HfO$_{4}$Zr in Pc, pair made of substitutional Sc on the Hf site and substitutional N on the O site, polar orthorhombic phase, Hf and Zr in alternate (001) planes, charge +3, spin 1/2, on the O site with 2 Hf and 1 Zr at a mean 2.11 Å, about C1 symmetry, nucleus: Sc with 6 O at 1.96 to 2.25 Å and 1 N at 2.29 Å, part of the defect, 2.29 Å from the atom with the most spin | r²SCAN on HSE06 geometries (remark: not checked against measurements) | ⁴⁵Sc quadrupolar coupling constant C$_{Q}$ -31.5 MHz
HfO2 in Pca21, Sc on Hf's site next to Si on Hf's site, charge 0, spin 1/2, about C1 symmetry, nucleus: Sc with 7 O at 2.03 to 2.57 Å, part of the defect, 2.57 Å from the atom with the most spin | PBEsol on HSE06 geometries (remark: not checked against measurements; a lower, rearranged state exists; the electron may be partly the host's own) | ⁴⁵Sc quadrupolar coupling constant C$_{Q}$ -31.5 MHz
wurtzite AlN in P63mc, Sc on Al's site next to interstitial N, charge +2, spin 1/2, about Cs symmetry, nucleus: Sc with 6 N at 2.00 to 2.34 Å, part of the defect, 2.33 Å from the atom with the most spin | PBEsol on HSE06 geometries (remark: not checked against measurements) | ⁴⁵Sc quadrupolar coupling constant C$_{Q}$ -45.4 MHz